## cubic ZnHgRb2F6 (Fm-3m, cubic)
GGA-PBEsol results
bulk elastic modulus: 68 GPa

## rhombohedral GaScY2N4 (R3m, rhombohedral)
GGA-PBEsol results
bulk elastic modulus: 186 GPa

## trigonal RhIr2Mg6 (P-3m1, trigonal)
PET-OMAD-S (machine-learned potential) results
bulk elastic modulus: 90 GPa

## BeZn5O6 (P31m)
GGA-PBEsol results
bulk elastic modulus: 154 GPa

## trigonal AlAg2Y3 (P-3m1, trigonal)
PET-OMAD-S (machine-learned potential) results
bulk elastic modulus: 67 GPa

## tetragonal Al3Pt4Ti (P4/mmm, tetragonal)
PET-OMat-S (machine-learned potential) results
bulk elastic modulus: 181 GPa

## tetragonal Hg2NiRh (P4/mmm, tetragonal)
HSE results
bulk elastic modulus: 148 GPa

## BaAs2Sb (C2/m)
PET-OMAD-S (machine-learned potential) results
bulk elastic modulus: 32 GPa

## hexagonal GaInBP3 (P63mc, hexagonal)
GGA-PBEsol results
bulk elastic modulus: 86 GPa

## rhombohedral AlSc6N7 (R-3, rhombohedral)
PET-OMat-S (machine-learned potential) results
bulk elastic modulus: 198 GPa

## tetragonal GaSc2YO (P4/mmm, tetragonal)
SevenNet-l3i5 (machine-learned potential) results
bulk elastic modulus: 120 GPa

## Ba2Sc2Ag2SeS5 (Cm)
GGA-PBEsol results
bulk elastic modulus: 65 GPa

## NbRu2Cu (P4/mmm)
MACE-MPA-0 (machine-learned potential) results
remark: doubtful: it relaxed to a cell whose proportions differ from the given one's by over 8%
bulk elastic modulus: 254 GPa

## tetragonal Sr3BaS4 (P4/mmm, tetragonal)
GGA-PBEsol results
bulk elastic modulus: 51 GPa

## monoclinic Hg2Cd2SSe3 (Pm, monoclinic)
Stillinger-Weber (force field) results
bulk elastic modulus: 55 GPa

## trigonal InCu2Sb2 (P-3m1, trigonal)
HSE results
bulk elastic modulus: 61 GPa

## trigonal TiVSi2C4 (P3m1, trigonal)
MACE-MPA-0 (machine-learned potential) results
bulk elastic modulus: 164 GPa

## trigonal B3GaP4 (P3m1, trigonal)
MACE-MPA-0 (machine-learned potential) results
bulk elastic modulus: 126 GPa

## orthorhombic Zr2TeSe (Imma, orthorhombic)
rVV10 results
bulk elastic modulus: 46 GPa

## orthorhombic PtMo3Nb4 (Pmmm, orthorhombic)
HSE results
bulk elastic modulus: 239 GPa

## orthorhombic Ga2S2BrI (Pmm2, orthorhombic)
PET-OMat-S+D3(BJ) (machine-learned potential) results
bulk elastic modulus: 25 GPa

## trigonal V4W3Ta2 (P-3m1, trigonal)
MACE-MPA-0 (machine-learned potential) results
bulk elastic modulus: 262 GPa

## tetragonal ZnMoSc2 (P4/mmm, tetragonal)
GGA-PBEsol results
bulk elastic modulus: 94 GPa

## monoclinic BiLaNa2S4 (P2/m, monoclinic)
SevenNet-l3i5 (machine-learned potential) results
bulk elastic modulus: 38 GPa

## orthorhombic AuPtRhTi (Pmmm, orthorhombic)
GGA-PBEsol results
bulk elastic modulus: 238 GPa

## rhombohedral InSc2Se (R-3m, rhombohedral)
GGA-PBEsol results
bulk elastic modulus: 76 GPa

## trigonal Sr3S2Se (P-3m1, trigonal)
GGA-PBEsol results
bulk elastic modulus: 50 GPa

## tetragonal PoAlGaO4 (I-4m2, tetragonal)
GGA-PBEsol results
bulk elastic modulus: 93 GPa

## trigonal ZrHf4S9Te (P3m1, trigonal)
rVV10 results
bulk elastic modulus: 38 GPa

## orthorhombic SnSi5 (Imm2, orthorhombic)
PET-OMAD-S (machine-learned potential) results
bulk elastic modulus: 76 GPa

## orthorhombic Sr2ZnSbBi (Cmc21, orthorhombic)
GGA-PBEsol results
bulk elastic modulus: 33 GPa

## cubic AlFeMn2 (F-43m, cubic)
PET-OMat-S (machine-learned potential) results
bulk elastic modulus: 124 GPa